Calculated properties

Calculations on solid V(NMe2)4 (molecular solid crystallizing in P-1, primitive cell containing 4 formula units) with rev-vdW-DF2 yield a mean r(V–N) of 1.877 Å, a shortest intermolecular nitrogen–hydrogen contact distance of 2.52 Å, a shortest intermolecular carbon–hydrogen contact distance of 2.78 Å and a smallest intermolecular H–H separation of 2.25 Å.